We ran LAK + defect scattering theory on the O-vacancy pair (O_{i}–V_{Al}) in hexagonal Al-W compound Al5W (space group P6322) (vacancy on the 2b Al site, in a hole beside the vacant site) (remark: not checked against measurements; only the initial slope, as a whole at.% may add far less) and found that its Δρ0,avg/c in the dilute limit is 27.9 μΩ cm per at.%.
We ran LAK with a full core hole on r2SCAN geometries on an O atom (neighbours Ga at 1.84 Å (which has 4 O), Zn at 1.87 Å (3 O), Zn at 1.94 Å (4 O); 2.41 Å from the defect) at an O vacancy (charge +2; the missing O was bonded to 1 Ga and 3 Zn; nearest metals Zn at 2.1 Å, Zn at 2.2 Å, Zn at 2.3 Å, Ga at 2.4 Å and Zn at 3.5 Å) in a-Ga-Zn-O (cation ratio Ga:Zn = 1:5) (1 eV broadening, energy scale calibrated to ZnO's measured peak) (remark: not checked against measurements; a learned potential made the glass; includes a lasting rearrangement of the glass) and found that its σ_peak (O K-edge absorption, 1st of 3 peaks) is 0.73 Mb, its O K-edge absorption cross section at the 2nd of 3 peaks is 1.05 Mb and its σ_peak (O K-edge XAS, peak 3 of 3) is 0.39 Mb.
We ran HSE06 on r2SCAN geometries on an O atom (bonded to 2 Ga and 1 Zn; 3.09 Å from the defect) at an O vacancy (charge 0; the missing O was bonded to 3 Ga; nearest metals Ga at 2.2 Å, Ga at 2.3 Å, Ga at 2.3 Å, Zn at 2.8 Å and Ga at 3.1 Å) in amorphous oxide with a metal composition of In:Ga:Zn = 1:4:1 (remark: such values missed their lab check; a learned potential made the glass; includes a lasting rearrangement of the glass) and found that its C_Q(¹⁷O) is -5.36 MHz.
When an O atom (bonded to 1 In, 1 Ga and 2 Zn; 3.27 Å from the defect) at an O vacancy holding one H (charge +1; as H on metal; the missing O was bonded to 1 In, 1 Ga and 2 Zn; nearest metals Zn at 1.8 Å, Zn at 1.9 Å, In at 2.2 Å, Ga at 2.3 Å and Zn at 3.4 Å) in amorphous oxide with a metal composition of In:Ga:Zn = 2:1:3 is calculated with HSE06 on r2SCAN geometries (remark: such values missed their lab check; a learned potential made the glass), the C_Q(¹⁷O) is 2.47 MHz.
We ran r²SCAN on a Si dangling bond (backed by two Si and one Ge) with added H near the interface of SiO2 on Si0.5Ge0.5(001) strained to Si (0.8 Å into the Si0.5Ge0.5 from interface 2) (remark: one site in one model; a lower structure may be missing; the same calculation in HSE06 missed its lab check) and found that its EB for H relative to H_i 8.4 Å into Si0.5Ge0.5 (EF at Si0.5Ge0.5 VBM, EB > 0 bound) is 2.55 eV, its energy gained by moving H from an interstitial site 8.4 Å into Si0.5Ge0.5 to the bound site, EF at the gap centre of Si0.5Ge0.5 is 2.41 eV and its energy to release H into an interstitial site 8.4 Å into Si0.5Ge0.5, Fermi level at the Si0.5Ge0.5 conduction-band minimum is 1.99 eV.
We ran r2SCAN+rVV10 on the band of the O-C stretch of CH2 bonded to C and O (mixed with the rock of CH3 bonded to C; the 2nd highest in wavenumber of 3 such; one mode per cell) at the reacting site after the step O-H* + Hf(OEt)4 → O-Hf(OEt)3* + EtOH on (101) surface of α-cristobalite SiO2 with 4.9 Q³ silanols/nm² (1.6 nm² cell) (remark: not checked against measurements; the product may have lower forms) and found that its infrared intensity per cell for polarization perpendicular to the surface is 0.3 km/mol.
When a Pt interstitial defect in α-alumina (net spin 0 μB at charge +4 and 1 μB at charge +3) is calculated with HISS (remark: the same atoms are lower as another defect; an unsure charge correction; such values missed their lab check), the relaxation energy in charge state +4, from the equilibrium geometry of charge state +3 is 1.86 eV, the Huang–Rhys factor S for relaxation in charge state +4 from the geometry of charge state +3 is 23, the effective phonon energy at charge +4, +4/+3 configuration coordinate is 74 meV, the relaxation energy in charge state +3, from the equilibrium geometry of charge state +4 is 1.94 eV, the Huang–Rhys factor S for relaxation in charge state +3 from the geometry of charge state +4 is 27 and the effective phonon energy at charge +3, +4/+3 configuration coordinate is 68 meV.
When a surface W atom (bonded to 10 W, and to Cl of the adsorbate; level with the adsorbate-free surface's top heavy atom; one of 2 alike) beside intact adsorbed ZrCl4 on adsorbate-free W(110) (coverage 0.88 per nm²) is calculated with RPBE ΔSCF on r2SCAN+rVV10 geometries (remark: its lab check passed, but had no case like this; partly dissociated, with a bond stretched by over 18%), the W 4f7/2 core-level binding energy (CLBE, Fermi-level reference, aligned to one measured peak) is 31.22 eV and the W 4f7/2 core-level shift with respect to the substrate line is -0.18 eV.
When an In atom (bonded to 6 O at 2.05 to 2.30 Å) in amorphous oxide with a metal composition of In:Ga:Zn = 1:2:1 (defect-free, quenched sample 7) is calculated with r2SCAN with semicore states (remark: such values missed their lab check, which had only other elements; a learned potential made the glass), the ¹¹⁵In quadrupole coupling C_Q (eQV_zz/h) is -204 MHz.
When a regular N atom near the interface of Si4O5N2 on Si(001) (0.1 Å into the amorphous Si4O5N2 from interface 2, total charge +1, reaction: H in a bond of the channel → H on the interface's N) is calculated with r2SCAN + harmonic transition-state theory (remark: one path at one site in one model; only H's modes are counted; no tunnelling; not checked against measurements), the kinetic isotope effect on the reverse rate constant, kH/kD, at 125 °C is 4.9 and the kinetic isotope effect on the reverse rate constant, kH/kD, at 400 °C is 2.6.
When the As_Al substitutional defect near the Al2O3/In0.5Ga0.5As(001) interface (cation-terminated In0.5Ga0.5As face) (1.5 Å into the amorphous Al2O3 from interface 1, the upper cation-terminated (001) face of In0.5Ga0.5As against Al2O3, at a site bonded to 4 O) is calculated with HSE (remark: one site in one model; one charge is only metastable; includes a wider rearrangement of the stack; not converged with the cell's size; this method missed its lab check; includes rebonding), the position of the vertical -2 → -1 level above the top of the valence band of In0.5Ga0.5As is 1.03 eV, the energy gained by relaxing the defect in charge state -1 from the geometry of charge state -2 is 0.50 eV and the ΔQ (-1/-2) is 4.6 amu^½ Å.
When the bond-breaking step AlH(CH3)2I* → AlH(CH3)I* + CH3* on η2-CuAl(001) (b < c < a) terminated in Al/Cu is calculated with optB88-vdW//rev-vdW-DF2 (remark: this method puts whole depositions too far uphill), the reaction energy with each species adsorbed separately is -0.42 eV.